compound, space group, case, method, remark, result, experiment
BeZn2STe2, P63mc, "(10-10) surface, 3.5 Å film", SOGGA, -, ionisation energy 5.1 eV, -
CoAg2Al2, "R3m, #160", "platinum on the cobalt site, 1 in every 7 substituted", r2SCAN, -, energy of substitution -1.5 eV, -
ScHf2Cu9, C2/m, "Au substituting for Cu (site 3 of 3), 1 in 27", r2SCAN, -, DOS within ~0.4 eV of E_F 0.751 states/eV per atom, -
Sc3FeIn3Ge2, P31m, "neutral Sc-on-Ge antisite, 27-atom cell, from the pure elements", r2SCAN, -, E_f 3.5 eV, -
Hf3Zr2Ti2N7, C2/m, "Fe substituting for Ti, 16.7% Fe", r2SCAN, -, DOS within ~0.4 eV of E_F 0.362 states/eV per atom; spin polarization ratio near the Fermi energy -5.98 %; cell spin magnetic moment 3.84 Bohr magnetons; largest on-site spin moment 3.211 Bohr magnetons, -
NbGaF6, "P312, #149", "tantalum on the niobium site, 1 in every 6 substituted", HSE06, -, calculated maximum gap around the Fermi energy 4.918 eV; calculated gap between the highest occupied and lowest unoccupied levels 4.918 eV, -
MgCu5, "P6/mmm, #191", "neutral magnesium vacancy defect, 36-atom simulation cell", HSE12s, -, DOS within ~0.4 eV of E_F 0.260 states/eV per atom, -
LiNbO3-type ZnPbO3, R3c, "neutral Pb vacancy, 40-atom cell", r2SCAN, -, mean outward relaxation of the nearest neighbours around the defect 0.193 Å; max. displacement of host atoms 0.285 Å, -
RbLiCl2, "P4/nmm, #129", "(1 0 0) face, slab thickness = 7.1 Å", r2SCAN, -, surface energy γ 0.2 J m⁻², -
Ni8Al, "I4/mmm, #139", "(0 0 1) face, slab thickness = 7.0 Å", LDA, doubtful: it includes the strain energy of another functional's geometry, surface energy γ 3.2 J m⁻², -
AuAl, "P-6m2, #187", "tin on the aluminum site, 1 in every 12 substituted", PBEsol, doubtful, energy of substitution 0.8 eV, -
Sc2Cu2Hf2AsS7, "P21/m, #11", mid pair, PBEsol, "doubtful: the cell, or its vacuum, may be too small for this result", pair binding energy (negative = bound) -0.189 eV, -
Cs2NbI6, "Fm-3m, #225", -, r2SCAN+rVV10, -, DOS within ~0.4 eV of E_F 0.796 states/eV per atom, -
Ca2Pt2Sn, "Immm, #71", "(1 0 0) face, slab thickness = 6.7 Å", HSE06, -, calculated band gap 0.0 eV, -
BaCuSn, C2/m, "(110) surface, 8.3 Å film", rMS-RPBEl, doubtful: it includes the strain energy of another functional's geometry, surface energy γ 0.7 J m⁻², -
Ag2In, -, "(101)-oriented film, approx. thickness: 8 Å, orientation: {610} (parent cubic basis), substitution: Au for outermost In", PBEsol, -, DOS within ~0.2 eV of E_F 0.322 states/eV per atom, -
Co2Ru4Ni6Cu3, C2/m, -, PBEsol+DMFT, -, largest paramagnetic-state d-shell local moment at long times 0.470 Bohr magnetons; maximum instantaneous local moment of a d shell 1.553 Bohr magnetons; quasiparticle mass enhancement 1.669, -
Ta4ZnC2P, "P-6m2, #187", "boron on the carbon site, 1 in every 8 substituted", PET-OMAD-S (machine-learned potential), -, energy of substitution 0.0 eV, -
SbN2Te2, "P-1, #2", -, LDA, -, DOS within ~0.4 eV of E_F 0.410 states/eV per atom, -
LiNbO3-type magnesium metatitanate, -, "cadmium on the titanium site, 1 in every 8 substituted", HSE06, -, calculated maximum gap around the Fermi energy 3.300 eV; calculated gap between the highest occupied and lowest unoccupied levels 1.399 eV; cell spin magnetic moment 2 Bohr magnetons; largest on-site spin moment 0.389 Bohr magnetons, undoped MgTiO3 (R-3): band gap 3.7 eV (298 K)
Pd2In, "C2/m, #12", "neutral interstitial boron atom, supercell of 36 atoms, under palladium-rich conditions", PET-OMAD-S (machine-learned potential), -, E_f 0.8 eV, -
PdBiSe, "P213, #198", "platinum on the palladium site, 1 in every 8 substituted", PBEsol, -, DOS within ~0.4 eV of E_F 0.414 states/eV per atom, -
Nb2CoSi2, "C2/m, #12", "(0 1 0) face, slab thickness = 7.3 Å", SG4, -, electron work function 4.4 eV, -
Hf5Fe4Zn, P4/mmm, "(110) surface, 4.4 Å film", HSE06, doubtful: it includes the strain energy of another functional's geometry, surface energy γ 2.5 J m⁻², -